DFT results

r²SCAN gives the La-Au-Ga compound La2AuGa3 (No. 25) an elastic constant C11 of 70.5 GPa, an elastic constant C12 of 64.5 GPa, an elastic constant C13 of 51.5 GPa, an elastic constant C22 of 128 GPa, an elastic constant C23 of 55.0 GPa and an elastic constant C33 of 152 GPa. r2SCAN+rVV10 predicts that KLiInBr3 (P21/m) has a K 3p electron count per atom (filled states) of 6.0, a K 3p-band center vs. VBM (occupied states) of -12.97 eV, an In 5s electron count per atom (filled states) of 1.9, an In 5s-band center vs. VBM (occupied states) of -2.21 eV, an In 5p electron count per atom (filled states) of 0.9 and a Br 4p electron count per atom (filled states) of 5.6. r2SCAN+rVV10 gives Sb2Si3O9 (P63/m) an average Bader volume of Sb of 18.0 Å³, an average Bader volume of Si of 2.8 Å³ and an average Bader volume of O of 15.7 Å³. HSE06 gives C30H40FeN2S6 (P-1) a computed band gap Eg of 0.8 eV.